amorphous In-Ga-Zn-O (In:Ga:Zn = 2:1:2), O atom (bonded to 3 In at 2.12 to 2.18 Å), defect-free quenched configuration #1 by HSE06 on r2SCAN geometries (remark: such values missed their lab check; a learned potential made the glass) => C_Q(¹⁷O) 5.35 MHz
HfO2 (Pca2₁) doped with Ti at 6.25% of the cation sublattice, Hf30Ti2O64 SQS (one configuration), (001) film strained biaxially by -1%, collective polarization reversal with role reversal of polar and spacer layers by HSE06 on r2SCAN+rVV10 geometries => calculated bandgap (at the transition state) 4.9 eV
Hf(NEtMe)4 adsorbed on β-Si3N4(0001) with 6.0 OH and 6.0 NH per nm², molecular adsorption, coverage 0.67 nm⁻² by r2SCAN+rVV10 (remark: the surface is metastable, as it has a lower form; at best metastable, as a reacted form is lower in r2SCAN+rVV10) => E_def(surface) 0.42 eV, adsorbate deformation energy 0.20 eV, interaction energy (E_int) of the distorted fragments, adsorbate and surface -1.66 eV, nonlocal dispersion contribution to the adsorption energy -0.68 eV
gallium mononitride, mercury-for-gallium substitution (Hg_Ga), q = -1, defect density 1×10²⁰ cm⁻³, without phonon-carrier scattering by r2SCAN + T-matrix and Boltzmann transport (remark: this method missed its lab check on dopants that give free carriers; the defect's scattering is probably a little low) => 300 K lattice thermal conductivity k_⊥c 92.0 W/m·K, c-axis lattice thermal conductivity κ_L at 300 K 91.6 W/m·K
reaction cyclo[C(CH3)CH2CH2CHCH]* → MeCpH* + H* on Sc/Si-terminated ScSi(010) (axes c < a < b), MeCpH: 1-methylcyclopentadiene by RPBE//rev-vdW-DF2 (remark: the program warned about an electronic state; the barrier may be too low, as DFT didn't follow the whole path) => activation barrier relative to the adsorbed reactant 1.06 eV
Si (Fd-3m) doped with 1.56 at.% substitutional Tl (7.7×10²⁰ cm⁻³), neutral dopants on a regular lattice, r2SCAN cell of the dopant-free crystal, SOC off by HSE06 on r2SCAN geometries (remark: not checked against measurements) => rms hole–impurity matrix element times supercell volume at momentum transfer 0.58 Å⁻¹, 0.29 eV from the band edge 150 eV Å³
dissociation step *SiH3SiH → *SiH3 + *SiH on the (100) facet of CoSi terminated by both Co and Si by harmonic transition-state theory on RPBE//rev-vdW-DF2 => log10 of the forward rate constant in s⁻¹ at 200 °C 8.6, log10 of the forward rate constant in s⁻¹ at 300 °C 9.3, log10 of the forward rate constant in s⁻¹ at 400 °C 9.9, log10 of the reverse rate constant in s⁻¹ at 300 °C, per site at unit coverages 11.6
SrTiO3 (perovskite, 4 f.u. cell, 3 Ba in place of Sr), lowest arrangement found, (110) film at +2% biaxial strain, space group Pm, pseudocubic axes a ≤ b, single domain at 0 K and fixed strain by LDA (remark: the same calculation in r2SCAN+rVV10 missed its lab check; for one orientation of the dopants; seems to include a switch that may be irreversible; the cell is polar, so this may be a frozen ferroelectric's response; omits the quantum motion that keeps real SrTiO3 non-polar) => relative permittivity normal to the film between −1 and +1 MV/cm 302, through-thickness polarization induced by a 1 MV/cm field 26.67 μC/cm², volumetric energy storage density (ESD) at 1 MV/cm applied across the film thickness 10.85 J/cm³
Cl adsorbed on clean TiN(100), coverage 1.4 nm⁻², reaction Cl(g) → Cl(surface), 0.71 nm² surface cell by r2SCAN+rVV10 (remark: not checked against measurements) => integral reaction energy at this coverage, averaged from zero coverage -4.16 eV
zinc blende cadmium monosulfide (space group F-43m, No. 216), zinc interstitial defect (Zn_i) by r2SCAN with HSE06 band edges + a hydrogenic model with r2SCAN's band mass (remark: a lower state may be missing) => transition level ε(+2/+1) measured from the VBM 2.00 eV, transition level ε(+2/+1) measured down from the CBM 0.11 eV, transition level ε(+1/0) measured from the VBM 2.08 eV, transition level ε(+1/0) measured down from the CBM 0.03 eV
aqueous half-reaction [CoCl(H2O)5]²⁺ + e⁻ ⇌ [CoCl(H2O)5]⁺ by LC-ωPBE-D3(BJ)/SMD//B3LYP-D4 with no outer waters and a literature proton hydration energy (remark: the same calculation in ωB97M-V/SMD missed its lab check; the method's mean absolute error on like measurements is 0.44 V) => standard reduction potential on the SHE scale 2.30 V
gaseous CF3CF2CH3, name: 1,1,1,2,2-pentafluoropropane by binary-encounter-Bethe (BEB) theory on Hartree-Fock orbitals with an ωB97M-V threshold (remark: not checked against measurements; its ionization threshold is unsure) => electron ionization (EI) cross-section peak energy 116 eV
gaseous OsO4, name: osmium tetroxide by ωB97M-V//ωB97X-D3(BJ) (remark: not checked against measurements; unsure, as CCSD(T) disagrees) => electron affinity (vertical) 2.12 eV, anion VDE 2.92 eV
clean (0001) facet of α-Al2O3, ligand transfer O* + COCl2 → O-COCl* + Cl*, which hands Cl to a top Al atom (originally bonded to 3 O), 1.37 nm² surface cell by r2SCAN+rVV10 (remark: not checked against measurements) => E_ads of the reactant prior to reaction (more negative = stronger binding) -1.00 eV, energy of the product relative to the separated reactants -2.46 eV, reaction energy from the separated reactants to the product, at the best site found -2.54 eV
180° domain boundary on (11-20) in wurtzite Al0.583Mg0.208Hf0.208N, armchair IDB, one random alloy configuration, 240 sites by r2SCAN+rVV10 (remark: not checked against measurements) => domain wall formation energy (DWE) 232 mJ/m², mean barrier for uniform one-step translation of the domain wall without kinks or nuclei 163 mJ/m²
gas-phase reaction VCl3(NHMe) → VCl3 + NHMe by a collision-limit estimate on CCSD(T)//PBE0-D3(BJ) (remark: not checked against measurements; the program warned about an electronic state) => log10 k_∞ (s⁻¹), upper bound, 200 °C -15.6, log10 k_∞ (s⁻¹), upper bound, 300 °C -9.5, log10 k_∞ (s⁻¹), upper bound, 400 °C -5.3